First-principles data

Calculations on AsCrLaO (space group No. 129) with r2SCAN (remark: metallic, and in good metals electrons carry most of the heat) yield a κ_e at 300 K (Wiedemann–Franz, PBEsol) of 8.1 W/m·K, a K/G of 2.14, a longitudinal elastic wave velocity (v_l) of 4.54 km s⁻¹, a shear sound velocity of 2.44 km s⁻¹, an average speed of sound of 2.72 km s⁻¹, a Debye characteristic temperature of 304 K and a minimum phonon thermal conductivity of 0.74 W/m·K.

Calculations on Ga₂Li₃ (space group No. 166) with r2SCAN (remark: metallic, and in good metals electrons carry most of the heat) yield an electronic contribution to the thermal conductivity at 300 K (Wiedemann–Franz law) of 59 W/m·K, a K/G of 1.10, a longitudinal elastic wave velocity (v_l) of 5.11 km s⁻¹, a shear sound velocity of 3.27 km s⁻¹, an average speed of sound of 3.59 km s⁻¹, a Debye characteristic temperature of 435 K and a minimum phonon thermal conductivity of 1.1 W/m·K.

With r2SCAN+rVV10, we obtain for As₂SbSn (space group No. 8) (remark: metallic, and in good metals electrons carry most of the heat) a κ_e at 300 K (Wiedemann–Franz, PBEsol) of 47 W/m·K, a K/G of 3.45, a longitudinal elastic wave velocity (v_l) of 3.37 km s⁻¹, a shear sound velocity of 1.54 km s⁻¹, an average speed of sound of 1.74 km s⁻¹, a Debye characteristic temperature of 178 K and a minimum phonon thermal conductivity of 0.42 W/m·K.

Calculations on IrMg₄PtSi₂ (space group No. 187) with r2SCAN (remark: metallic, and in good metals electrons carry most of the heat) yield an electronic contribution to the thermal conductivity at 300 K (Wiedemann–Franz law) of 88 W/m·K, a K/G of 1.51, a longitudinal elastic wave velocity (v_l) of 5.63 km s⁻¹, a shear sound velocity of 3.34 km s⁻¹, an average speed of sound of 3.70 km s⁻¹, a Debye characteristic temperature of 431 K and a minimum phonon thermal conductivity of 1.0 W/m·K.